Computed values

Formula & Symmetry & System & Theory & Remark & Result \\
\hline
Nb & Im-3m & Co on Nb's site at the coherent twin boundary on (112), after sliding sideways from the ideal structure & DFT-r2SCAN & - & magnetic moment of the cobalt atom on the lattice site closest to the fault 1.43 μB; magnetic moment of Co far from the fault 1.45 μB \\
Ni3Si & Pm-3m & Co migration by the interstitial mechanism & optB86b-vdW on r²SCAN geometries & - & μ(Co) in the lowest-energy state 0.45 μB \\
Cu (copper) & Fm$\bar{3}$m & substitutional-interstitial Co-H pair (Co on the Cu site), 108-site supercell, pair separation 1.82 Å, 4 common host neighbors, H coordinated by 5 Cu & DFT-r2SCAN & a lower filling of the d orbitals may be missing & local magnetic moment on Co 1.78 μB; local magnetic moment on H 0.01 μB \\